Calculated properties

We ran PET-OMat-S (machine-learned potential) on NiSeS (space group P213) and found that its formation energy is -0.23 eV/atom.

We ran revTPSS on cubic CdCoAl₄O₈ (space group F4̄3m, no. 216) (remark: doubtful: it includes the strain energy of another functional's geometry) and found that its formation energy is -2.44 eV/atom.

When monoclinic C₆H₉GaF₃NO (space group P2₁/c, no. 14) is calculated with r2SCAN+D3(BJ), the formation energy is -0.74 eV/atom.

We ran PET-OMat-S (machine-learned potential) on orthorhombic HfNi₅ (space group Cmmm, no. 65) and found that its formation energy is -0.31 eV/atom.

When Hf3CoNi2Si3 (space group P3m1) is calculated with SevenNet-0 (machine-learned potential), the formation energy is -0.55 eV/atom.

We ran SG4 on XeF2 (space group I4/mmm) (remark: doubtful: it includes the strain energy of another functional's geometry) and found that its formation energy is -0.57 eV/atom. Measurements on it find a formation enthalpy of -0.5666 eV/atom (solid, 298 K).

When triclinic ordered CuAl₀.₅Ga₀.₅S₀.₅Se₁.₅ (space group P1, no. 1) is calculated with DFT-PBEsol, the formation energy is -0.58 eV/atom.

We ran rMS-RPBEl on cubic NaAu₃VTe₄ (space group P4̄3m, no. 215) and found that its formation energy is -0.29 eV/atom.

When In2ZrBr6 (space group R-3) is calculated with DFT-PBEsol (remark: doubtful: it includes the strain energy of another functional's geometry), the formation energy is -1.22 eV/atom.

When a freestanding sheet of HfSn₂Se₆ is calculated with r2SCAN+rVV10 (remark: doubtful: it includes the strain energy of another functional's geometry), the formation energy is -0.70 eV/atom.

We ran DFT (LDA) on tetragonal SiSSe (space group I4̄m2, no. 119) and found that its formation energy is -0.50 eV/atom.

When tetragonal TlInAl₂Po₄ (space group P4/nbm, no. 125) is calculated with DFT-PBEsol, the formation energy is -0.20 eV/atom.

We ran r2SCAN+D3(BJ) on monoclinic ZrSn₂S₄Se₂ (space group Cm, no. 8) and found that its formation energy is -0.91 eV/atom.

We ran OFR2 on Ga2B2N3As (space group P3m1) (remark: doubtful: it includes the strain energy of another functional's geometry) and found that its formation energy is -0.24 eV/atom.

We ran DFT-r2SCAN on orthorhombic V₃PbC (space group Cmcm, no. 63) and found that its formation energy is -0.20 eV/atom.

We ran DFT-r2SCAN on rhombohedral Pb₃CdSnS₅ (space group R3m, no. 160) and found that its formation energy is -0.61 eV/atom.

When rhombohedral AcCd₂BiO₆ (space group R3, no. 146) (R3 order with 40% unlike pairs) is calculated with MACE-MPA-0 (machine-learned potential), the formation energy is -1.70 eV/atom.

When Au3PS4 (space group P-43m) is calculated with DFT-r2SCAN, the formation energy is 0.04 eV/atom.

When Hf3TaS2Se4Te2 (space group P3m1) is calculated with SevenNet-0 (machine-learned potential) (remark: doubtful: it includes the strain energy of another functional's geometry), the formation energy is -1.07 eV/atom.

When hexagonal MoVS₂Se₂ (space group P6̄m2, no. 187) is calculated with MACE-MPA-0 (machine-learned potential) (remark: doubtful: it includes the strain energy of another functional's geometry), the formation energy is -0.75 eV/atom.

We ran DFT-PBEsol on Zr2TiGe2 (space group P4/mbm) and found that its formation energy is -0.85 eV/atom.

We ran PET-MAD-S 1.6 (machine-learned potential) on monoclinic ordered Tl₂CTe₂.₅Se₀.₅ (space group C2, no. 5) and found that its formation energy is 0.22 eV/atom.

When rhombohedral ordered InTe₀.₅Se₀.₂₅S₀.₂₅ (space group R3m, no. 160) is calculated with rev-vdW-DF2, the formation energy is -0.45 eV/atom.

When rhombohedral RhCo (space group R3̄m, no. 166) is calculated with MACE-MPA-0 (machine-learned potential), the formation energy is 0.08 eV/atom.